DFT results

| Crystal | Symmetry | System | Functional | Remark | Result |
|---|---|---|---|---|---|
| monoclinic O₂Zr | - | C substituting for O, on O bonded to 3 Zr at 2.09 Å on average, magnetization 1 μB per cell at charge +5 and 0 μB per cell at charge +4, not the lowest-energy form at charge +4 | r²SCAN + one-dimensional multiphonon theory with HSE06 coupling | it has rearranged away from the named sites; one charge is never the lowest (negative U); other routes probably dominate; such values missed their lab check badly, and real capture can be far faster | direct NMP electron capture cross section, 300 K, charge state +5 3.9e-15 cm² |
| hexagonal La₂O₃(0001) hydroxylated to 10.0 OH groups/nm² | - | Cl atom (bonded to Hf) of intact adsorbed HfCl4, at a coverage of 0.83/nm² | r²SCAN+rVV10 | one of several forms of this termination; the surface is metastable, as it has a lower form; a bond of the surface opens | length of the Cl–Hf bond 2.45 Å; Δz above the uppermost heavy atom of the adsorbate-free surface 3.0 Å |
| Mg at the Σ3 (111)[11̄0] symmetric tilt grain boundary in bcc W | - | W-site substitution, solute areal density 1.44 nm⁻² | r²SCAN + Landauer transport | this method missed its lab check on pure metals' clean boundaries; may not be converged | solute contribution to the specific grain boundary resistance -0.050 fΩ m²; areal resistance 1.42 fΩ m²; R̄ 54.6 %; G/A (Landauer) 0.3836 ×10¹⁵ S/m² |
| zinc blende GaN with Zn on 16.7% of the cation sites and Sn on 16.7% of the cation sites | - | stress-free, one quasi-random Ga32Zn8Sn8N48 cell | r²SCAN+rVV10 | not checked against measurements | relative energy with respect to the wurtzite phase -8.1 meV per formula unit |
| non-crystalline In–Ga–Zn oxide with [In]:[Ga]:[Zn] = 1:4:1 | - | H atom (neighbours Ga at 1.57 Å (which has 4 O); nearest O at 2.34 and 2.44 Å) at interstitial H (charge -1; as H on metal; nearest metals Ga at 1.6 Å, Zn at 2.4 Å, Ga at 2.8 Å, Zn at 2.9 Å and Ga at 3.0 Å) | HSE06 on r²SCAN geometries | such values missed their lab check, which had only other elements; a learned potential made the glass; usually not the lowest form at this charge | NQCC C_Q for ²H 0.069 MHz; EFG tensor asymmetry 0.05 |
| Si₃₀B₈O₇₂ model of borosilicate glass with four B for every 15 Si | - | one triplet O2 molecule, at one cell's bottleneck, in a ring of 8 Si, 2 B and 10 O atoms, centred 1.85 Å from the nearest atom of the undisturbed glass, closest contact O to O 2.44 Å | transition-state theory on r²SCAN+rVV10 | not checked against measurements; the glass is a bond-switching model; the search can miss sites where the gas takes an electron or reacts; uncertain by an order of magnitude or more; a real film may be far more permeable | decadic logarithm of the gas permeability coefficient in mol·m⁻¹·s⁻¹·Pa⁻¹ for that cell at infinite dilution and 25 °C -28.8; decadic logarithm of the gas permeability coefficient in mol·m⁻¹·s⁻¹·Pa⁻¹ for that cell at infinite dilution and 200 °C -23.7; decadic logarithm of the gas permeability coefficient in mol·m⁻¹·s⁻¹·Pa⁻¹ for that cell at infinite dilution and 400 °C -21.0; decadic logarithm of the gas permeability coefficient in mol·m⁻¹·s⁻¹·Pa⁻¹ for that cell at infinite dilution and 900 °C -18.2 |
| the gas-phase abstraction Pt(acac)2 + CH3 → Pt(CH3C(O)CHC(CH2)O)(acac) + CH4 | - | acac: acetylacetonate | ωB97M-V//ωB97X-D3(BJ) | - | Eckart transmission coefficient for the highest-energy transition state at 100 °C 7.4; Eckart transmission coefficient for the highest-energy transition state at 200 °C 3.2; Eckart transmission coefficient for the highest-energy transition state at 300 °C 2.2; Eckart transmission coefficient for the highest-energy transition state at 400 °C 1.8 |
| SnF₃-OSi(OH)₃ cluster (model of a silicate of Sn) at the second transition state of aqueous Sn-O cleavage by HCl | - | 3 further explicit waters, etchant at 1 mol/L, its parts already together, a path on which the metal first binds the new group; at this point: H transfer | ωB97M-V/SMD//B3LYP-D4 | - | WBI of the Sn–O bond to the leaving group 0.40; IAO atomic charge at the Sn centre 1.95 e; IAO charge on the leaving O -0.95 e |
| the reaction SiH3CH3* → SiH2CH3* + H* on Si-terminated tetragonal MoSi2(112) precovered with 8.1 Cl per nm² | - | 1.24 nm² cell | optB88-vdW//rev-vdW-DF2 | the same calculation in rev-vdW-DF2 missed its lab check on clean surfaces' barriers; the layer has a lower arrangement that the search missed; the surface itself rearranges; the layer rearranges into a higher form than its reference, and a lower one may exist; may include a further rebuilding of the surface; it binds differently on the clean surface | transition-state energy relative to that on the clean surface, both referenced to the gas phase 1.32 eV |
| non-crystalline In–Ga–Zn oxide with [In]:[Ga]:[Zn] = 3:2:1 | - | O atom (bonded to 1 In, 1 Ga and 1 Zn; 3.97 Å from the defect) at interstitial H (charge -1; as a hydroxyl; nearest metals Ga at 2.5 Å, In at 2.6 Å, Zn at 2.6 Å, Zn at 3.0 Å and In at 3.1 Å) | DFT-r2SCAN | not checked against measurements; a learned potential made the glass; it may ionize in a larger cell; metals trap two of the electrons, and in HSE06 such forms are almost never as stable as charge +1; includes a lasting rearrangement of the glass; without the cell's charged background, about 0.2 eV higher per unit of positive charge; with the core hole its sign may differ | O 1s BE shift (initial state only) vs. mean O BE of the defect-free film 0.10 eV; O 1s binding energy shift without final-state effects, relative to the same atom in the absence of the defect 0.01 eV |
| 4H-CSi | - | pair made of Ga substituting for Si and Si on the C site, 4H polytype, charge 0, spin 1/2, on the hexagonal site of Si and the quasi-cubic site of C, about Cs symmetry, nucleus: Si with 3 C at 1.87 to 1.88 Å and 1 Si at 2.15 Å, 2.15 Å from the atom with the most spin, mean of 2 alike | DD-PBE0 on HSE06 geometries | - | N↑ − N↓ in the atom's Voronoi cell 0.022 electrons |
| GaInO₄Zn | No. 160 | Mn substituting for Ga, ordered structure, neutral defect, 4 unpaired electrons, defect concentration 1 × 10²⁰ cm⁻³, directionally averaged | HSE06 (partly with r²SCAN force constants) + T-matrix and Boltzmann transport | the same calculation in r2SCAN missed its lab check; leaves out scattering by the defect's spin or reorientation; the real, disordered material conducts heat much less well; probably a little high, from the phonon mesh | relative reduction in κph (300 K) 2.5 %; excess thermal resistivity at room temperature 1.0 m K/kW |
| alpha-quartz O₂Si | No. 154 | pair made of C substituting for Si and interstitial K, most stable geometry for each charge state | DFT-HSE06 | depends on the cell's size; not checked against measurements | variation in defect formation energy with Fermi level at the top of the valence band, charge state +1, isotropic volume change of -1.5% -46 meV; variation in defect formation energy with Fermi level at the top of the valence band, charge state +1, isotropic volume change of +1.5% 71 meV; strain-induced shift in formation energy under -2% in-plane biaxial strain on (001), q = +1, EF = E_VBM -9 meV; ΔE_form (-1% strain, uniaxial stress ∥ [100], q = +1, EF at VBM, most stable orientation) -46 meV; ΔE_form (+1% strain, uniaxial stress ∥ [100], q = +1, EF at VBM, most stable orientation) 1 meV |
| P adatom on Mo(111) | - | P areal density 1.9 nm⁻², minimum-energy site | RPBE on rescaled rev-vdW-DF2 geometries | the same calculation in rev-vdW-DF2 missed its lab check on pure metals | Ead of P with μ_P = E(PH₃) − (3/2) E(H₂) (gas-phase molecules, negative if exothermic) -2.13 eV |
| Al₃Ru₂ | No. 139 | vacancy-mediated migration of vanadium, substitutional on the Al site, paired with an Al vacancy, chemical potentials limited by the elemental phases or spontaneous vacancy formation, competing compounds neglected | DFT-r2SCAN | this method missed its lab check; diffusion in real samples may be far faster | Ru-rich activation energy for diffusion via equilibrium vacancies 3.04 eV; Al-rich activation energy for diffusion via equilibrium vacancies 4.32 eV |
| non-crystalline In-Ga oxide of metal composition In:Ga = 2:1 | - | O atom (bonded to 3 In and 1 Ga; 3.64 Å from the defect) at interstitial H (charge -1; as a hydroxyl; nearest metals In at 2.8 Å, In at 2.9 Å, Ga at 2.9 Å, In at 3.0 Å and In at 3.1 Å) | HSE06 on r²SCAN geometries | such values missed their lab check; a learned potential made the glass; metals trap two of the electrons, and in HSE06 such forms are almost never as stable as charge +1; includes a lasting rearrangement of the glass | C_Q (e²qQ/h) of ¹⁷O -0.93 MHz |